Computed values

We ran rVV10 on a sheet of Ga2Te5 (Cmc21) (1 layer) and found that its conduction band minimum below the vacuum level is 4.2 eV.
We ran DFT (LDA) on Ag₄AuPd (C2/m) and found that its density of electronic states g(E) within roughly 0.2 eV on either side of the Fermi level is 0.269 states/eV per atom.